DFT results

formula	system	functional	remark	single stable charge state over the full range of E_F in the Si gap [e]
a Si dangling bond (backed by three O) with added O near the interface of SiO2 on Si(001)	3.1 Å into the amorphous SiO2 from interface 1	HSE06 hybrid DFT	one site in one model; shallow levels aren't counted; a lower structure may be missing; the defect moves or rebonds away from this site	-1